Crystal	Space group	Case	Method	Remark	Surface energy [J/m²]	experiment
ordered Zr₀.₅Ti₀.₅Si	Pmn2₁	(1 0 0)-oriented surface, 5.6 Å film	PBE	doubtful: it includes the strain energy of another functional's geometry	1.89	-
Cr₂VO₆	P4₂/mnm	(0 0 1)-oriented surface, 4.3 Å film	PBEsol	-	2.04	-
TaW	Cmmm	(010) surface, 4.6 Å film	PET-OMAD-S (machine-learned potential)	-	2.90	-
L12 PtFe₃	Pm-3m	(1 1 1)-oriented surface, 4.3 Å film	PET-OMat-S (machine-learned potential)	-	1.93	-
ordered GaP₀.₄As₀.₆	Imm2	(1 0 0)-oriented surface, 5.9 Å film	LDA	doubtful: it includes the strain energy of another functional's geometry	0.93	-
Zn2SeTe	P3m1	(11-20) surface, 10.3 Å film	PBE	doubtful: it includes the strain energy of another functional's geometry	0.18	-
NbHfO₄	P2₁/c	(0 0 1)-oriented surface, 5.3 Å film	MACE-MPA-0 (machine-learned potential)	-	0.90	-
Ga₂InAs₃	P3m1	(11-20)-oriented surface, 8.4 Å film	PBE	-	0.47	-
NbHf₃C₄	R-3m	(11-20)-oriented surface, 4.9 Å film	PBE	-	3.54	-
RuCuAl2	P4/mmm	(110) surface, 10.7 Å film	PBEsol	doubtful: it includes the strain energy of another functional's geometry	1.82	-
hexagonal close-packed Ag	-	(0001)-oriented surface, 11.7 Å film	PBEsol	-	1.01	Ag (Fm-3m): mean surface energy 1.14 J/m² (crystal-vapour)
wurtzite AlN	P63mc	(11-20) surface, 9.4 Å film	PET-OMat-S+D3(BJ) (machine-learned potential)	-	2.73	-
Ga₃AsSb₂	Imm2	(1 0 0)-oriented surface, 8.6 Å film	LDA	-	0.66	-
Si₂CGe	Pmn2₁	(1 0 0)-oriented surface, 8.4 Å film	MACE-MPA-0 (machine-learned potential)	-	0.81	-
AlInPAs	P3m1	(11-20)-oriented surface, 4.1 Å film	PET-MAD-S 1.6 (machine-learned potential)	-	0.56	-
θ-CuAl₂	I4/mcm	(1 0 1)-oriented surface, 3.8 Å film	WC	doubtful: it includes the strain energy of another functional's geometry	1.31	-
InGaZnO4	R3m	(11-20) surface, 8.3 Å film	AM05	doubtful: it includes the strain energy of another functional's geometry	1.14	-
orthorhombic PtSi	-	(1 0 0)-oriented surface, 5.6 Å film	optB88-vdW	doubtful: it includes the strain energy of another functional's geometry	1.65	-
Ga₂In₂PAs₃	R3m	(11-20)-oriented surface, 8.2 Å film	r2SCAN	doubtful: it includes the strain energy of another functional's geometry	0.56	-
RuAl₂	Fm-3m	(1 1 0)-oriented surface, 8.2 Å film	LDA	-	1.77	-
ZrTiCrN₃	Imm2	(0 1 0)-oriented surface, 4.4 Å film	PBE	-	1.05	-
InYN₂	P4/mmm	(1 1 0)-oriented surface, 11.9 Å film	PET-OMAD-S (machine-learned potential)	-	0.94	-
Al₂CuCo	P4/mmm	(1 1 0)-oriented surface, 10.2 Å film	PBEsol	doubtful: it includes the strain energy of another functional's geometry	1.81	-
AuCoSi₂	Pmn2₁	(1 0 0)-oriented surface, 3.5 Å film	PBE	-	1.13	-